{"compound": "Ti6SnSb2", "system": "(10-10) film, about 12 Å thick (on the ordered crystal's own axes)", "method": "LDA", "D(E) averaged from about 0.2 eV below to about 0.2 eV above E_F [states/eV per atom]": 1.254}
{"compound": "SrMg₂Cu₂Sn₂", "space_group": "R3̄m, rhombohedral", "system": "(101̄1) slab, 11.5 Å thick film", "method": "r²SCAN", "D(E) averaged from about 0.2 eV below to about 0.2 eV above E_F [states/eV per atom]": 0.331}
{"compound": "Cu₇Zn₂Ga₂", "space_group": "Imm2, orthorhombic", "system": "(010) slab, 16.2 Å thick film", "method": "r²SCAN", "D(E) averaged from about 0.2 eV below to about 0.2 eV above E_F [states/eV per atom]": 0.280}
{"compound": "SrMgPd₂Ga", "space_group": "I4̄m2, tetragonal", "method": "mBEEF", "D(E) averaged from about 0.2 eV below to about 0.2 eV above E_F [states/eV per atom]": 0.442}
{"compound": "IrAl₃", "space_group": "Pnma, orthorhombic", "system": "(010) slab, 11.5 Å thick film", "method": "sX-LDA", "D(E) averaged from about 0.2 eV below to about 0.2 eV above E_F [states/eV per atom]": 0.339}
{"compound": "CaCu4Zn4", "system": "(101) film, about 11 Å thick (on the ordered crystal's own axes), with Au for the outermost Cu", "method": "v2-sregTM", "D(E) averaged from about 0.2 eV below to about 0.2 eV above E_F [states/eV per atom]": 0.433}
{"compound": "WC-type HfS", "system": "(112̄0) slab, 8.4 Å thick film", "method": "r²SCAN", "D(E) averaged from about 0.2 eV below to about 0.2 eV above E_F [states/eV per atom]": 0.563}
{"compound": "ZrTiPd", "space_group": "P4/nmm, tetragonal", "method": "r²SCAN", "D(E) averaged from about 0.2 eV below to about 0.2 eV above E_F [states/eV per atom]": 0.781}
{"compound": "Sn2Te3", "space_group": "R-3m", "system": "sheet, 2 layers", "method": "r2SCAN+rVV10", "remark": "doubtful", "D(E) averaged from about 0.2 eV below to about 0.2 eV above E_F [states/eV per atom]": 0.486}
{"compound": "Cs₂TaBr₆", "space_group": "P3̄m1, trigonal", "method": "r2SCAN+SOC", "D(E) averaged from about 0.2 eV below to about 0.2 eV above E_F [states/eV per atom]": 0.954}
{"compound": "Au2Ag8In", "space_group": "C2/m", "system": "(110) surface, 7.9 Å film", "method": "r²SCAN", "remark": "doubtful", "D(E) averaged from about 0.2 eV below to about 0.2 eV above E_F [states/eV per atom]": 0.329}
{"compound": "ordered YTe₀.₅S₀.₅", "space_group": "R3m, rhombohedral", "system": "(112̄0) slab, 9.9 Å thick film", "method": "MS-PBEl", "D(E) averaged from about 0.2 eV below to about 0.2 eV above E_F [states/eV per atom]": 0.651}
{"compound": "LaYBi", "space_group": "I4/mmm, tetragonal", "method": "r²SCAN", "D(E) averaged from about 0.2 eV below to about 0.2 eV above E_F [states/eV per atom]": 0.976}
{"compound": "Hf₄RhCu", "space_group": "P4/mmm, tetragonal", "method": "HSE06", "D(E) averaged from about 0.2 eV below to about 0.2 eV above E_F [states/eV per atom]": 0.473}
{"compound": "Ca₂Pd", "space_group": "P6̄2m, hexagonal", "system": "(101̄0) slab, 20.5 Å thick film", "method": "r2SCAN+SOC", "D(E) averaged from about 0.2 eV below to about 0.2 eV above E_F [states/eV per atom]": 0.475}
{"compound": "In2TeSe", "space_group": "R-3m", "system": "(11-20) surface, 8.5 Å film", "method": "GAM", "D(E) averaged from about 0.2 eV below to about 0.2 eV above E_F [states/eV per atom]": 0.255}
{"compound": "CoNiSi2", "space_group": "Pmc21", "method": "GGA-PBEsol", "D(E) averaged from about 0.2 eV below to about 0.2 eV above E_F [states/eV per atom]": 0.337}
{"compound": "TaW2Mo", "space_group": "Immm", "system": "(010) surface, 6.7 Å film", "method": "vdW-DF3-opt1", "D(E) averaged from about 0.2 eV below to about 0.2 eV above E_F [states/eV per atom]": 0.987}
{"compound": "W₅Mo₄", "system": "(100) film, ca. 9 Å thick, outermost tungsten exchanged for cobalt", "method": "HSE06", "D(E) averaged from about 0.2 eV below to about 0.2 eV above E_F [states/eV per atom]": 0.677}
{"compound": "Mn2TiS4", "space_group": "Cm", "system": "(010) surface, 4.8 Å film", "method": "LDA", "D(E) averaged from about 0.2 eV below to about 0.2 eV above E_F [states/eV per atom]": 0.723, "spin polarization near the Fermi level [%]": -0.26, "max. atomic spin moment m_s [μ_B]": 2.676}
{"compound": "Sc2NiAs", "space_group": "Amm2", "system": "(010) surface, 3.7 Å film", "method": "GGA-PBEsol", "D(E) averaged from about 0.2 eV below to about 0.2 eV above E_F [states/eV per atom]": 1.141}
{"compound": "YAl", "space_group": "Cmcm, orthorhombic", "system": "(001) slab, 8.8 Å thick film", "method": "r²SCAN", "D(E) averaged from about 0.2 eV below to about 0.2 eV above E_F [states/eV per atom]": 0.682}
{"compound": "Hf₆Fe₅Co", "space_group": "Immm, orthorhombic", "system": "(001) slab, 13.2 Å thick film", "method": "GGA-PBEsol", "D(E) averaged from about 0.2 eV below to about 0.2 eV above E_F [states/eV per atom]": 0.795, "spin polarization near the Fermi level [%]": -13.56}
{"compound": "La₈Al₂Ge", "space_group": "C2/m, monoclinic", "system": "(100) slab, 8.8 Å thick film", "method": "GGA-PBEsol", "D(E) averaged from about 0.2 eV below to about 0.2 eV above E_F [states/eV per atom]": 1.320}